First-principles data

atomic N adsorbate on the CoSi₂(111) surface with Si termination by rev-vdW-DF2 (remark: the surface itself rearranges) → q_Bader(ads) -1.86 e, adsorption-induced work function shift Δφ for a surface area of 1.12 nm² per adsorbate -0.18 eV, highest unscaled harmonic adsorbate frequency ω_max 765 cm-1